DFT results

* oxygen vacancy in amorphous In–Ga–Zn–O (In:Ga:Zn = 2:3:1), 174-atom cell, configuration 5, Fermi energy at the conduction band edge, ½O₂ reference: HISS (remark: a learned potential made the glass; not checked against measurements) ΔEf(min) + ΔEm(long-range) for charge state +2 4.75 eV
* oxygen vacancy in amorphous In–Ga–Zn–O (In:Ga:Zn = 1:2:1), 171-atom cell, configuration 6, Fermi energy at the conduction band edge, ½O₂ reference: DD-PBE0 (remark: a learned potential made the glass; not checked against measurements) ΔEf(min) + ΔEm(long-range) for charge state +2 4.71 eV